Simulation summary

crystal & space group & case & functional & remark & result \\
\hline
gas-phase dissociative ionization e⁻ + AlCl3(SMe2) → AlCl3 + Me2S⁺ + 2 e⁻ & - & - & PBE0-D3(BJ)//ωB97X-D3(BJ) & not checked against measurements & thermochemical threshold energy at 0 K 9.78 eV \\
hydroxylated α-Al2O3(0001), with 15.3 bridging OH per nm² & - & reaction O-AlMe2* + O3 → O-AlMe(OOOMe)* (oxidant's insertion; following O-H* + AlMe3 → O-AlMe2* + CH4; the grafted Al is bonded to one O and one OH of the surface), 1.37 nm² cell & rev-vdW-DF2//r2SCAN+rVV10 & not checked against measurements; a barrierless path may exist; a lower path may exist; a spin crossing wasn't calculated; its electronic state is in doubt; one determinant describes ozone poorly & transition-state energy (relative to the separated reactants) -1.01 eV; reverse barrier 2.24 eV \\
orthorhombic iridium monosilicide (IrSi) & Pnma & (001) surface, outer planes as cut: Si/Ir/Ir/Si at depths of 0.0/0.9/1.4/2.3 Å, axes: 5.6 × 3.3 × 6.3 Å & RPBE//rev-vdW-DF2 & not checked against measurements & surface energy 1.97 J/m² \\
gaseous InF & - & name: indium monofluoride & PBE0-D3(BJ)//ωB97X-D3(BJ) & not checked against measurements & vertical ionization energy 9.96 eV; adiabatic ionization energy 9.91 eV; vertical electron affinity 0.25 eV; adiabatic electron affinity 0.29 eV; anion vertical detachment energy 0.32 eV \\
diamond cubic Si & Fd-3m & interstitial Sc, in its lowest form at each charge & HSE06 & - & change in formation energy at a hydrostatic volume change of -1.5% (charge +3, Fermi level at the valence band top) 168 meV; change in formation energy at a hydrostatic volume change of +1.5% (charge +3, Fermi level at the valence band top) -161 meV; change in formation energy at -1% strain under uniaxial stress along [110] in the most favourable orientation (charge +3, Fermi level at the valence band top) 285 meV; change in formation energy at +1% strain under uniaxial stress along [110] in the most favourable orientation (charge +3, Fermi level at the valence band top) 54 meV \\
the reaction (CH3)2NNH2* → CH3N(CH3)NH* + H* on N/Ti-terminated TiN(100) & - & - & rev-vdW-DF2 & - & N-H distance in the transition state (breaking bond) 1.47 Å; magnitude of the transition state's imaginary frequency (rigid slab) 221 cm-1; net Bader charge on the adsorbate in the transition state -0.16 e; zero-point correction to the forward barrier -0.15 eV \\
the gas-phase reaction InMe2(NSi2H6) → InMe2 + NSi2H6 & - & NSi2H6: disilylamido & ωB97M-V//PBE0-D3(BJ) & not checked against measurements & bond dissociation enthalpy at 298 K 362.8 kJ/mol; Gibbs energy of reaction at 298 K and 1 bar 305 kJ/mol; Gibbs energy of reaction at 500 K and 1 bar 264 kJ/mol; Gibbs energy of reaction at 700 K and 1 bar 224 kJ/mol \\
periclase (magnesium oxide) & - & interstitial Al atom (Al$_{i}$), charge +3, no free-carrier scattering, 1e20 defects/cm³, 300 K, relaxation-time approximation & PBEsol (partly with r2SCAN force constants) + T-matrix and Boltzmann transport & the same calculation in r2SCAN missed its lab check on dopants that give free carriers; the defect's scattering is probably a little low & phonon frequency (below which 50% of the heat is carried) 5.9 THz; phonon mean free path (below which 50% of the heat is carried) 21 nm \\
alpha-quartz silica & - & H-C pair (H$_{i}$–C$_{O}$), in its lowest form at each charge & DD-r2SCAN & not checked against measurements & transition level above valence band (0/-1) 7.08 eV; pressure coefficient of the transition level's height above the valence band (0/-1) 20 meV/GPa; pressure coefficient of the transition level's depth below the conduction band (0/-1) 109 meV/GPa \\
aqueous-phase Ge–O bond-breaking reaction between HF and GeH$_3$-OH & - & 3 further explicit waters, etchant at 1 mol/L, associative path & ωB97M-V/C-PCM//B3LYP-D4 & this method missed its lab check & Gibbs energy of the reactant complex relative to the separated reactants (25 °C) 14.6 kJ/mol; Gibbs energy of the first intermediate relative to the separated reactants (adduct, 25 °C) 69.4 kJ/mol; Gibbs energy of the second intermediate relative to the separated reactants (adduct, 25 °C) 2.2 kJ/mol; Gibbs energy of the product complex relative to the separated reactants (25 °C) 3.2 kJ/mol \\
CH$_3$CCC(CH$_3$)O/Mo(110) & - & - & rev-vdW-DF2 & - & shortest bond from adsorbate C to surface Mo 2.13 Å; shortest bond from adsorbate O to surface Mo 2.17 Å; longest C-C bond length within the adsorbate 1.52 Å; C-O bond length within the adsorbate 1.44 Å \\
oxidation of the Si-Si bond in the silicon cluster model Si(SiH$_3$)F$_2$-SiH$_3$ by aqueous H$_2$O$_2$/HF & - & 3 further explicit waters, etchant at 1 mol/L, its parts already together, multistep oxidation & LC-ωPBE-D3(BJ)/SMD//B3LYP-D4 & this method missed its lab check & Gibbs energy of the reactant complex relative to the separated reactants (25 °C) 27.4 kJ/mol; Gibbs energy of the intermediate relative to the separated reactants (adduct, 25 °C) 40.5 kJ/mol; Gibbs energy of the second transition state relative to the separated reactants (Si-O forms, Si-Si breaks, O-O breaks and H transfer, 25 °C) 83.8 kJ/mol; Gibbs energy of the product complex relative to the separated reactants (25 °C) -528.5 kJ/mol \\
SiH$_3$Cl on an initially clean (111) surface of CoSi$_2$, topmost layers Si-Co-Si & - & coverage 0.91 per nm², reacted: split into SiH3 (on Co and Si) and Cl (on Co and Si), 1 Si-Cl bond opened & r2SCAN+rVV10 & not checked against measurements; other products may be lower & reactive adsorption energy from the gas (negative if exothermic) -1.51 eV \\
SiF$_2$ adsorbate on a clean TiO$_2$(101) substrate (anatase phase) & - & coverage 0.86 per nm², intact & r2SCAN+rVV10 & the gap nearly closes, so it's sensitive to the cell and method & shortest bond from adsorbate Si to surface O 1.63 Å; largest change in Si-F bond length on adsorption -0.025 Å \\
gas-phase reaction GaMe2(NEt2) → GaMe2(NHEt) + C2H4 & - & - & r2SCAN-D4//PBE0-D3(BJ) & not checked against measurements & reaction enthalpy at 298 K 77.9 kJ/mol \\
monoclinic Al7 In1 N8 & Cm & substitutional Ta on the In site (Ta$_{In}$), an ordered alloy & r2SCAN & - & distance from the Ta atom to its nearest neighbour, N (charge +2) 1.94 Å; displacement of the Ta atom from the lattice site (charge +2) 0.05 Å; distance from the Ta atom to its nearest neighbour, N (charge +1) 1.97 Å; displacement of the Ta atom from the lattice site (charge +1) 0.10 Å; distance from the Ta atom to its nearest neighbour, N (charge 0) 1.93 Å; displacement of the Ta atom from the lattice site (charge 0) 0.21 Å \\
cubic calcium fluoride (CaF$_2$) & Fm$\bar{3}$m & substitutional Zr on the Ca site (Zr$_{Ca}$) & HSE06 & less sure for a partly filled d or f shell; the host's gap may be too narrow & transition level above valence band (+2/+1) 6.21 eV; transition level below conduction band (+2/+1) 3.23 eV; transition level above valence band (+1/0) 7.61 eV; transition level below conduction band (+1/0) 1.83 eV \\
Ni2Al3 & P-3m1 & Mg on Al's site, the 2d Al site & r2SCAN & - & relaxation volume (180-site supercell) 4.4 Å³; distance from the defect atom to the nearest Ni atom 2.50 Å; Bader charge of the Mg defect atom 1.57 e \\
H$_2$S on clean Pd(111) & - & coverage 0.95 per nm², intact & r2SCAN+rVV10 & - & net Bader charge on the adsorbate 0.20 e; work function change on adsorption -0.63 eV \\
Sb-doped InGaZnO$_4$ (R3m, 4% of Ga sites, 4.9×10²⁰ cm⁻³) & - & crystal with Ga and Zn in separate layers, periodic array of neutral dopants, at the undoped r2SCAN lattice, no spin-orbit coupling & LAK on r2SCAN geometries & not checked against measurements; one dopant per cell can't show mixed charge states & number of free carriers per dopant in the host's bands 0.00 \\
monoclinic hafnium oxide & - & Si-C pair (Si$_{Hf}$–C$_{O}$), charge +3, spin 1/2, on the O site with 3 Hf at a mean 2.08 Å, about C1 symmetry, nucleus: Si with 4 O at 1.71 to 1.83 Å and 1 C at 1.84 Å, part of the defect, 1.84 Å from the atom with the most spin & r2SCAN on HSE06 geometries & - & net spin on the atom (in its Voronoi cell) 0.022 electrons \\
third intermediate in the aqueous cleavage of the Si-N bond of Si(NH2)3-N(SiH3)2 (a cluster model of silicon nitride) by acetic acid & - & 3 further explicit waters, etchant at 1 mol/L, associative path; at this point: adduct & ωB97M-V/SMD//B3LYP-D4 & - & Si-N Wiberg bond order (bond to the leaving group) 0.61; intrinsic atomic orbital charge on the central Si 1.69 e; intrinsic atomic orbital charge on the leaving N -1.32 e \\
Σ3 (22-1)/(001)[1-10] asymmetric tilt grain boundary in fluorite NiSi2 & - & - & PBEsol + Landauer transport & the same calculation in r2SCAN missed its lab check on pure metals' clean boundaries & specific resistance 2.54 fΩ m²; mean electron reflection probability (incident from the (22-1) grain) 61.3 %; mean electron reflection probability (incident from the (001) grain) 57.1 %; Landauer conductance per area 0.2331 ×10¹⁵ S/m² \\
Ga-Gd co-doped wurtzite AlN with 12.5% Ga and 12.5% Gd on the cation sites & - & stress-free, one quasi-random Al36Ga6Gd6N48 cell, single domain & r2SCAN & not checked against measurements & piezoelectric constant e33 1.46 C/m²; piezoelectric constant e31 -0.59 C/m²; piezoelectric constant e15 -0.38 C/m²; piezoelectric constant e31,f of a clamped film -1.11 C/m² \\
the gas-phase dissociation SnF(OH)2 → SnF(OH) + OH & - & - & r2SCAN-D4//ωB97X-D3(BJ) & not checked against measurements & bond dissociation energy at 0 K 1.79 eV \\
gas-phase reaction [Ta(OH)5]2 → 2 Ta(OH)5 & - & - & ωB97M(2)//PBE0-D3(BJ) & not checked against measurements & dissociation enthalpy at 298 K 159.3 kJ/mol \\
N on O's site in amorphous In-Ga-Zn oxide (In:Ga:Zn = 2:1:1) & - & at an O site originally bonded to Zn at 1.98 Å, In at 2.07 Å, In at 2.15 Å, In at 2.28 Å & r2SCAN & a learned potential made the glass; not checked against measurements, and a related check on crystals missed; one site in one model & reaction energy of filling the O vacancy (negative if favourable) (from ½N2, charge 0 when empty and -1 when filled, Fermi level at the conduction band minimum) 1.38 eV; reaction energy of filling the O vacancy (negative if favourable) (from ½N2, charge +2 when empty and -1 when filled, Fermi level at the conduction band minimum) 1.41 eV \\
zinc-blende boron phosphide & - & substitutional Sb on the B site (Sb$_{B}$), charge +1, 1 unpaired electron, no free-carrier scattering, 1e20 defects/cm³ & r2SCAN + T-matrix and Boltzmann transport & this method missed its lab check on dopants that give free carriers; leaves out scattering by the defect's spin or reorientation & lattice thermal conductivity at 300 K (free paths limited by boundaries to 20 nm) 26.3 W/(m K); lattice thermal conductivity at 300 K (free paths limited by boundaries to 100 nm) 56.7 W/(m K); lattice thermal conductivity at 300 K (free paths limited by boundaries to 1000 nm) 87.9 W/(m K) \\
clean monoclinic WO$_3$(001) & - & ordered monolayer of the carboxylic acid C11H5F17O2 (R-COOH → RCOO* + H*, R = 1H,1H,2H,2H-perfluorodecyl, H* on a surface anion), 1.84 molecules per nm², 1 per cell & r2SCAN+rVV10 on rev-vdW-DF2 geometries & this kind of calculation missed its lab check; such changes were mostly too negative; protons moved, so the layer isn't quite the equation's product & change in work function on coating (the step in the vacuum level, with no band bending) -1.03 eV \\
amorphous phase of In-Ga-Zn-O with 3:1:2 cation stoichiometry & - & O atom (bonded to 1 In, 2 Ga and 1 Zn; 3.11 Å from the defect) at an O vacancy holding one H (charge -1; as H on metal; the missing O was bonded to 2 In and 1 Ga; nearest metals In at 2.0 Å, In at 2.3 Å, Ga at 2.4 Å, Ga at 3.0 Å and Zn at 3.5 Å) & r2SCAN & not checked against measurements; a learned potential made the glass; metals trap two of the electrons, and in HSE06 such forms are almost never as stable as charge +1; without the cell's charged background, about 0.2 eV higher per unit of positive charge; with the core hole its sign may differ & initial-state O 1s binding-energy shift (relative to its element's mean in the defect-free film) -0.08 eV; initial-state O 1s binding-energy shift (relative to the same atom without the defect) 0.18 eV \\
hexagonal molybdenum phosphide (MoP) & P$\bar{6}$m2 & isolated 0.48 nm thick (0001) slab, 3 atomic layers, both faces P-terminated, 300 K, current along [1-100] & r2SCAN & not checked against measurements; a lower magnetic state may have been missed & ballistic conductance per width (Fermi level shifted by -0.2 eV) 8.14 G₀/nm; ballistic conductance per width (Fermi level shifted by -0.1 eV) 7.98 G₀/nm; ballistic conductance per width (Fermi level shifted by +0.1 eV) 8.06 G₀/nm; ballistic conductance per width (Fermi level shifted by +0.2 eV) 8.18 G₀/nm \\
P21/c Hf$_{0.5}$Zr$_{0.5}$O$_2$ with 12.5% of the cations replaced by Sc and 12.5% by Ta & - & stress-free, one quasi-random Hf12Zr12Sc4Ta4O64 cell & r2SCAN+rVV10 & - & effective coordination number of Ta 6.6; mean bond length of Ta 2.041 Å; effective coordination number of O 3.4; mean bond length of O 2.119 Å \\